Calculated properties

When Mo$_{3}$Rh (space group Pm$\bar{3}$n) is calculated with BEEF-vdW, the theoretical band gap is 0.00 eV.

When CdSnSe (space group R3m) is calculated with DFT-PBEsol, the energy of formation is 0.02 eV/atom.

We ran SevenNet-l3i5 (machine-learned potential) on Fe4Pd3Ni (space group I4/mmm) (-0.8% biaxial strain in the (001) plane) and found that its volume is 13.3 Å³/atom.

When KTlCdSnS$_{4}$ (space group I222) is calculated with DFT-PBEsol, the bulk modulus is 29 GPa.

We ran DFT-PBEsol on Au$_{2}$Ag$_{6}$Bi (space group Immm) (P = 6 GPa) (remark: doubtful: the k-mesh, or the interpolation on it, may be too coarse) and found that its density of states within about 0.2 eV of the Fermi level is 0.238 states/eV per atom.

We ran DFT-PBEsol on orthorhombic CrB (sheared by +3% between the [001] and [100] axes) and found that its density of states within about 0.2 eV of the Fermi level is 0.664 states/eV per atom, its mean Fermi velocity is 3.411 10⁵ m/s, its energy relative to the unstrained cell is 6.817 meV/atom and its shear stress is 8.943 GPa.

When CaSiSeO$_{6}$ (space group P312) is calculated with DFT-r2SCAN, the theoretical smallest direct gap is 4.029 eV.

We ran SevenNet-l3i5+D3(BJ) (machine-learned potential) on Cs$_{2}$PdS$_{2}$ (space group Immm) and found that its bulk modulus is 35 GPa.

When Au5Zn3 (space group P4/mmm) (+0.5% biaxial strain in the (001) plane) is calculated with DFT-HSE06, the density of states within about 0.2 eV of the Fermi level is 0.191 states/eV per atom.

When MnO$_{4}$ (space group P2/m) (FM) is calculated with TM, the net moment is 0.20 μB/atom.

When CTe$_{2}$ (space group Pbcn) is calculated with HSEsol, the theoretical band gap is 1.25 eV.

We ran DFT-PBEsol on Zn$_{4}$C (space group Pm$\bar{3}$m) and found that its volume is 13.9 Å³/atom.

We ran HSE12 on ScCuZnAl (space group F$\bar{4}$3m) and found that its elastic constant C44 is 77.32 GPa, its Poisson's ratio (Hill average) is 0.267, its longitudinal speed of sound in a polycrystal is 5.661 km/s, its transverse speed of sound in a polycrystal is 3.191 km/s and its elastic Debye temperature is 423.1 K.

We ran DFT-r2SCAN on Ga2CrTeO8 (space group Cmmm) (-1.2% biaxial strain in the (001) plane) and found that its lattice constant a is 6.208 Å, its lattice constant b is 6.446 Å, its lattice constant c is 6.034 Å, its density is 6.148 g/cm³, its mean distance to the nearest neighbour is 1.900 Å and its shortest distance from Ga to its first shell of neighbours is 1.940 Å.

When Mg2Hg3ZnS6 (space group P3m1) is calculated with PET-OMat-S (machine-learned potential), the energy of formation is -0.65 eV/atom.

When Ca3IrO6 (space group Fm-3m) is calculated with AM05 (remark: doubtful), the volume is 13.4 Å³/atom.

When Al$_{4}$P$_{3}$Bi (space group I$\bar{4}$2m) is calculated with PET-OMAD-S (machine-learned potential), the energy of formation is -0.34 eV/atom.

When SbInF$_{6}$ (space group R$\bar{3}$) (biaxially strained by -2.25% in the (0001) plane, cell otherwise fixed) is calculated with sX-LDA, the theoretical smallest direct gap is 4.659 eV.

We ran PET-OMat-S (machine-learned potential) on TiCr$_{5}$Tl$_{2}$ (space group P$\bar{4}$m2) and found that its bulk modulus is 77 GPa.

When MgHg3Se4 (space group Pc) (+1% uniaxial strain along [001]) is calculated with BEEF-vdW, the energy relative to the unstrained cell is 0.307 meV/atom and the uniaxial stress, positive in tension is 0.336 GPa.

We ran DFT-PBEsol on HfPd$_{2}$Te$_{3}$Se$_{3}$ (space group P3m1) and found that its volume is 23.5 Å³/atom.

When NbPbAs (space group P4/nmm) is calculated with vdW-DF-C09, the density of states within about 0.2 eV of the Fermi level is 0.528 states/eV per atom.

When Sr2MoCdO6 (space group Fm-3m) is calculated with SevenNet-l3i5 (machine-learned potential), the shear modulus (Hill average) is 14.61 GPa, the Young's modulus (Hill average) is 42.15 GPa, the elastic constant C11 is 205.5 GPa, the elastic constant C12 is 81.42 GPa, the elastic constant C44 is 1.97 GPa and the Poisson's ratio (Hill average) is 0.443.

We ran GLLB-SC on wurtzite MgSe (space group P63mc) (-0.75% uniaxial strain along [11-20]) and found that its hole mass (harmonic mean over directions) is 0.693 m_e.